Computed values

crystal, case, method, remark, Voronoi atomic volume of the antisite Sc atom [Å3]
Sc substituting for Al at the coincidence interface of Al3Sc(111) with Si-terminated 3C-SiC(111), "most stable site, one antisite atom per 1.16 nm², matched at 4:13 surface cells, rotated by 13.9°, SiC strained by 4.1% and 4.1%", DFT-r2SCAN, "an idealized interface, with no sites tried inside the SiC", 18.0